2H-WS2 [P63/mmc], sheet, 2 layers
functional: r2SCAN+rVV10
remark: doubtful
mean electron effective mass: 0.30 electron masses

CoRhTe₂Br₂ [No. 6]
functional: r2SCAN+rVV10
remark: doubtful
mean electron effective mass: 0.55 electron masses

MgPb2Sn2Se5 [Imm2]
functional: DFT-r2SCAN
remark: doubtful: the gap is so narrow that the bands may be inverted
mean electron effective mass: 0.19 electron masses

Pb4STe3 [P-1]
functional: DFT-r2SCAN
remark: doubtful
mean electron effective mass: 0.15 electron masses

wurtzite AlAs [No. 186]
functional: DFT-HSE06
mean electron effective mass: 0.30 electron masses
experiment: AlAs (zincblende, F-43m): electron mass 0.35 m_e (X minimum)

orthorhombic SiP₂ [No. 62]
functional: DFT (LDA)
mean electron effective mass: 0.33 electron masses

SrBe₂P₂ [No. 139]
functional: DFT-HSE06
mean electron effective mass: 0.28 electron masses

MgB2S4 [I4/m]
functional: DFT-PBEsol
mean electron effective mass: 0.60 electron masses

Na₃Sr₃Sb₂Bi [No. 189]
functional: DFT-r2SCAN
mean electron effective mass: 0.15 electron masses

Bi₂Sb₂TeSe₅, 2D form
functional: DFT-r2SCAN
mean electron effective mass: 0.13 electron masses

LuOH [No. 166]
functional: r2SCAN+rVV10
mean electron effective mass: 0.71 electron masses

NaAlSe₂ [No. 12]
functional: DFT-PBEsol
mean electron effective mass: 0.27 electron masses

YSiTe₃ [No. 162]
functional: r2SCAN+D3(BJ)
mean electron effective mass: 0.44 electron masses

MgTa₂Se₄ [No. 58]
functional: DFT-PBEsol
mean electron effective mass: 0.50 electron masses

Na₂ScSbS₄ [No. 10]
functional: SG4
mean electron effective mass: 0.82 electron masses

alpha-cristobalite GeO₂ [No. 92]
functional: DFT-r2SCAN
mean electron effective mass: 0.45 electron masses

Cs₂AlHF₄ [No. 123]
functional: MGGAC
mean electron effective mass: 0.87 electron masses

Y4Ag4SeS3Te4 [Cm]
functional: DFT-r2SCAN
mean electron effective mass: 0.61 electron masses

ScSb₃Se₄Te₂ [No. 6]
functional: r2SCAN+D3(BJ)-ATM+SOC
mean electron effective mass: 0.31 electron masses

InPS₂Se₂ [No. 5]
functional: DFT-PBEsol
mean electron effective mass: 0.87 electron masses

Pb₈Sn₂SeS₅Te₄ [No. 38]
functional: DFT-r2SCAN
mean electron effective mass: 0.91 electron masses

Bi₃SbO₆ [No. 7]
functional: DFT-PBEsol
mean electron effective mass: 0.76 electron masses

In3Ga3S2Te4 [Cm]
functional: revTPSS
mean electron effective mass: 0.33 electron masses

Sn₅S₈Se₂ [No. 12], 2D form, N = 2 layers
functional: HSE06+D3(BJ)
remark: doubtful
mean electron effective mass: 0.39 electron masses

Zn₅Se₂Te₃ [No. 44]
functional: DFT-r2SCAN
mean electron effective mass: 0.12 electron masses

Y₃Sc₂InN₆ [No. 65]
functional: DFT-r2SCAN
mean electron effective mass: 0.30 electron masses

ZnInAsTe [No. 160]
functional: DFT-r2SCAN
mean electron effective mass: 0.05 electron masses

Y8Si3Ge5O28 [P1]
functional: DFT (LDA)
mean electron effective mass: 0.50 electron masses

RhTeCl [No. 12]
functional: HSEsol
remark: doubtful
mean electron effective mass: 0.45 electron masses

CaPb3Mo2O10 [Pmm2]
functional: r2SCAN+rVV10
remark: doubtful
mean electron effective mass: 3.38 electron masses

Cd₃MgS₃Se [No. 25]
functional: DFT-r2SCAN
mean electron effective mass: 0.18 electron masses

In₂Al₂PSbAs₂ [No. 35]
functional: HSE12
mean electron effective mass: 0.14 electron masses